formula	case	theory	remark	result
SiO2 on Si(001)	Si dangling bond (backed by three Si, a model of the Pb1 centre) near the interface, 0.6 Å into the Si from interface 2, total charge 0, reaction: Si-H + H2O → Si-OH + H2	r2SCAN	one path at one site in one model; not checked against measurements	ΔE$_{IS}$ relative to a lone neutral passivated DB and H$_{2}$O gas -0.04 eV; transition-state energy relative to the isolated neutral passivated site and gas-phase H$_{2}$O 1.47 eV
SiO$_{2}$ on fully strained Si$_{0.75}$Ge$_{0.25}$(001) (a$_{∥}$ = a_Si)	Si dangling bond (backed by two Si and one Ge, a centre of the Pb family) near the interface, 0.9 Å into the Si0.75Ge0.25 from interface 1, total charge 0, reaction: Si-Cl + H2O → Si-OH + HCl	r2SCAN+rVV10	one path at one site in one model; not checked against measurements	ΔE$_{IS}$ relative to a lone neutral passivated DB and H$_{2}$O gas -0.14 eV; transition-state energy relative to the isolated neutral passivated site and gas-phase H$_{2}$O 0.53 eV; E$_{FS}$ relative to isolated neutral passivated site + H$_{2}$O(g) 0.35 eV
Si dangling bond bonded to two C atoms and one N atom near the interface between nitrided SiO2 and 4H-SiC(11-20)	0.6 Å into the 4H-SiC from interface 2, total charge 0, reaction: Si-H + H2O → Si-OH + H2	HSE06	one path at one site in one model; an end point may not be fully relaxed; not checked against measurements	ΔE$_{IS}$ relative to a lone neutral passivated DB and H$_{2}$O gas 1.39 eV; transition-state energy relative to the isolated neutral passivated site and gas-phase H$_{2}$O 1.94 eV; E$_{FS}$ relative to isolated neutral passivated site + H$_{2}$O(g) -0.53 eV